DFT results

| Compound | Symmetry | System | Functional | Remark | Calculated band gap [eV] |
|---|---|---|---|---|---|
| CaAgAsS4 | I-4, no. 82 | 78% unlike-species pairs, I-4 ordering | r2SCAN | doubtful: the cells may differ in a second way, such as a distortion that only some of them made, so their differences needn't come from the stated change | 1.21 |
| V8FeCoZn2 | I4/mmm, no. 139 | - | PBEsol+DMFT | - | 0.00 |
| Y6In2N | Fm-3m, no. 225 | - | PBEsol+SOC | - | 0.00 |
| Mo2VS4Se2 | P3m1, no. 156 | - | HSE06+D3(BJ) | doubtful | 0.89 |
| Ta7Cr | I4/mmm, no. 139 | keeping the V7Cr lattice | HSE12s | - | 0.00 |
| Zr3Mo13 | Amm2, no. 38 | keeping the V3Mo13 lattice | HSE06 | - | 0.00 |
| LaYSbAs | R3m | - | HSE06 | - | 0.00 |
| TaMo3Se6Te2 | Cm, no. 8 | [100] axis strained uniaxially by -2% | HISS | - | 0.00 |